First-principles data

vanadium chromium manganese germanide (VCrMnGe) [F-43m], under uniaxial strain of -3.6% in the [110] direction, other dimensions fixed by DFT-r2SCAN (remark: doubtful) → computed bandgap energy 0.00 eV
intermetallic PdCo<sub>4</sub> [I4/m] by DFT-PBEsol → average volume per atom 11.3 A^3/atom